SiO2/Si(111) stack (structure 2), mean line of the regular Si atoms inside the amorphous SiO2 in a stack | HSE06 ΔSCF (remark: one small model of the interface; the frozen core made Si's shifts 12% too large in test molecules; includes this model's interface dipole) | ΔBE(Si 2p) vs. the mean in the Si interior: 4.01 eV
a-SiO2 on monolayer MoS2, Si atom (bonded to 4 O at 1.60 to 1.69 Å; 1.7 Å from the defect's centre; 1.8 Å into the amorphous SiO2 from the interface) at an O dangling bond (backed by one Si) (charge +1; 0.3 Å into the amorphous SiO2 from the interface) in a stack | HSE06 ΔSCF on HSE06+D3(BJ) geometries (remark: atoms' shifts narrowly missed their lab check; one small model of the interface; atoms move off their sites; the frozen core made Si's shifts 12% too large in test molecules) | Si 2p core-level shift (CLS) referenced to the same atom in the defect-free cell: 1.16 eV
orthorhombic HfO2(100) film on an amorphous SiO2 substrate, Si atom (bonded to 4 O at 1.59 to 1.64 Å; bonded to the added O; 0.5 Å into the amorphous SiO2 from the interface) at interstitial O (charge -2; 0.6 Å into the amorphous SiO2 from the interface) in a stack | PBEsol ΔSCF on HSE06 geometries (remark: atoms' shifts narrowly missed their lab check; one small model of the interface; the frozen core made Si's shifts 12% too large in test molecules) | Si 2p core-level shift (CLS) referenced to the same atom in the defect-free cell: -1.54 eV | initial-state Si 2p binding energy shift relative to the same atom in the defect-free structure: -1.51 eV | screening part of the defect-induced Si 2p core-level shift (same atom, with vs. without the defect): -0.03 eV
diamond cubic silicon, substitutional tin atom paired with a substitutional antimony atom, charge +1, atom: Si with 3 Si at 2.34 to 2.35 Å and 1 Sb at 2.54 Å, 2.5 Å from the defect | r²SCAN ΔSCF (remark: such values missed their lab check; one k-point can split like atoms by about 0.3 eV; the frozen core may make Si's shifts 10 to 20% too large) | E_B(Si 2p) − E_B(Si 2p, perfect crystal): 0.57 eV | Si 2p initial-state CLS vs. defect-free bulk: 0.62 eV | screening contribution to the Si 2p binding-energy shift with respect to the pristine crystal: -0.05 eV